We ran r²SCAN+rVV10 on MgSiN2(010) on ScNbO4(010) and found that its separation work is 2.17 J/m^2, its smallest cross-interface atomic separation is 1.77 Å and its interface dipole potential is 0.563 eV.

We ran r²SCAN+rVV10 on I4/mmm Ca4As2O(001) on Fd-3m Ge(100) and found that its separation work is 0.962 J/m^2, its smallest cross-interface atomic separation is 2.58 Å and its interface dipole potential is -1.66 eV.

When Pm-3m CoGa(110) on Pm-3m YPd3(110), fit 3 is calculated with r²SCAN+rVV10, the separation work is 3.29 J/m^2, the smallest cross-interface atomic separation is 2.43 Å and the V_CPD is 0.508 eV.

When Li2S(110) on SrZrN2(10-14) is calculated with r²SCAN+rVV10, the separation work is 0.605 J/m^2, the smallest cross-interface atomic separation is 2.00 Å and the interface dipole potential is 0.911 eV.

When Pm-3m FeCo(110) on Pnnm CrB4(100) is calculated with r²SCAN+rVV10, the separation work is 5.21 J/m^2, the smallest cross-interface atomic separation is 1.94 Å and the V_CPD is 0.543 eV.

When Cu3VS4(110) on Xe(110) is calculated with r²SCAN+rVV10, the separation work is 0.352 J/m^2, the smallest cross-interface atomic separation is 2.58 Å and the interface dipole potential is 0.636 eV.

When RbAgO(101) on Ta2O5(100) is calculated with r²SCAN+rVV10, the separation work is 0.298 J/m^2, the smallest cross-interface atomic separation is 2.82 Å and the interface dipole potential is -1.78 eV.

When B6O(10-11) on MgSe(100) is calculated with r²SCAN+rVV10, the separation work is 1.61 J/m^2, the smallest cross-interface atomic separation is 1.98 Å and the interface dipole potential is 2.17 eV.

When Zn3P2(101) on InP(111)B, coincidence cell 3 is calculated with r²SCAN+rVV10, the separation work is 1.39 J/m^2, the smallest cross-interface atomic separation is 2.28 Å and the interface dipole potential is -0.246 eV.

When PdGe(111) on Sn(101), coincidence cell 2 is calculated with r²SCAN+rVV10, the separation work is 1.88 J/m^2, the smallest cross-interface atomic separation is 2.62 Å and the V_CPD is 0.403 eV.

We ran r²SCAN+rVV10 on Cr5B3(101) on Cu6Sn5(001) and found that its separation work is 3.17 J/m^2, its smallest cross-interface atomic separation is 2.03 Å and its V_CPD is 0.521 eV.

We ran r²SCAN+rVV10 on P63mc CdS(11-20) on R-3m RbLuO2(10-14) and found that its separation work is 0.627 J/m^2, its smallest cross-interface atomic separation is 2.20 Å and its interface dipole potential is 1.60 eV.

We ran r²SCAN+rVV10 on Pm(0001) on NbAs2(001) and found that its separation work is 3.73 J/m^2, its smallest cross-interface atomic separation is 2.73 Å and its V_CPD is -2.07 eV.

When CoSi2(111) on Mn2Au(103) is calculated with r²SCAN+rVV10, the separation work is 3.07 J/m^2, the smallest cross-interface atomic separation is 2.38 Å and the V_CPD is 0.763 eV.

When GaAs(110) on YTaO4(001) is calculated with r²SCAN+rVV10, the separation work is 0.574 J/m^2, the smallest cross-interface atomic separation is 1.93 Å and the interface dipole potential is 0.546 eV.

When Ni(001) on CaWO4(001) (scheelite structure) is calculated with r²SCAN+rVV10 (remark: this method failed a lab check: a work of adhesion's change between two substrates), the ideal work of separation (W_sep) is 1.21 J/m^2, the min(W_sep, 2γ_metal) is 1.21 J/m^2 and the Young's contact angle is 126 degrees.

We ran r²SCAN+rVV10 on Ba2BiSbO6(11-20) on BAs(110) and found that its separation work is 2.13 J/m^2, its smallest cross-interface atomic separation is 1.38 Å and its interface dipole potential is -0.914 eV.

We ran r²SCAN+rVV10 on Cr3C(011) on ZrSi2(010) and found that its separation work is 4.83 J/m^2, its smallest cross-interface atomic separation is 2.32 Å and its V_CPD is -0.759 eV.

When PtF4(010) on rhombohedral Al2O3(0001), coincidence cell 2 is calculated with r²SCAN+rVV10, the separation work is 0.972 J/m^2, the smallest cross-interface atomic separation is 1.75 Å and the interface dipole potential is 4.00 eV.

When P41212 MgAs4(101) on Pnma LaAsTe(100) is calculated with r²SCAN+rVV10, the separation work is 1.02 J/m^2, the smallest cross-interface atomic separation is 2.37 Å and the interface dipole potential is 2.05 eV.

When YCu5(10-10) on cubic ZnS(110) is calculated with r²SCAN+rVV10 (remark: this method failed a lab check: work of separation), the separation work is 1.69 J/m^2.

When LaTaO4(001) on YScO3(100), coincidence cell 3 is calculated with r²SCAN+rVV10, the separation work is 1.64 J/m^2, the smallest cross-interface atomic separation is 1.98 Å and the interface dipole potential is 0.414 eV.

When Fm-3m Pd(110) on Pm-3m LaAlO3(110) is calculated with r²SCAN+rVV10 (remark: this method failed a lab check: work of separation), the separation work is 1.58 J/m^2.

We ran r²SCAN+rVV10 on GaP(100) on NaAlF4(010) and found that its separation work is 0.385 J/m^2, its smallest cross-interface atomic separation is 2.40 Å and its interface dipole potential is 0.980 eV.

We ran r²SCAN+rVV10 on HoHg(110) on Tm2O3(110) (remark: this method failed a lab check: work of separation) and found that its separation work is 2.28 J/m^2.

We ran r²SCAN+rVV10 on NdMg2(111) on HfMo2(111) and found that its separation work is 3.36 J/m^2, its smallest cross-interface atomic separation is 2.77 Å and its V_CPD is -1.48 eV.

We ran r²SCAN+rVV10 on KLaTe2(11-20) on Bi2O2Se(103) and found that its separation work is 0.749 J/m^2, its smallest cross-interface atomic separation is 2.11 Å and its interface dipole potential is -0.455 eV.

When Al(111) on NbGe2(0001), coincidence cell 4 is calculated with r²SCAN+rVV10, the separation work is 2.42 J/m^2, the smallest cross-interface atomic separation is 2.53 Å and the V_CPD is -0.269 eV.

We ran r²SCAN+rVV10 on Fd-3m MgAl2O4(110) on F-43m CdS(110) and found that its separation work is 1.02 J/m^2, its smallest cross-interface atomic separation is 2.26 Å and its interface dipole potential is -0.350 eV.

When BeO(10-10) on NaF(100), coincidence cell 2 is calculated with r²SCAN+rVV10, the separation work is 0.711 J/m^2, the smallest cross-interface atomic separation is 1.64 Å and the interface dipole potential is 2.45 eV.

We ran r²SCAN+rVV10 on two-layer SnI4O12 and found that its interfacial work of separation is 0.683 J/m^2, its interfacial shear stiffness is 49.6 GPa/nm and its vertical distance between the layers' facing surface atoms is 1.04 Å.

We ran r²SCAN+rVV10 on Al(111) on Ti(0001) and found that its separation work is 3.63 J/m^2, its smallest cross-interface atomic separation is 2.60 Å and its V_CPD is -0.553 eV.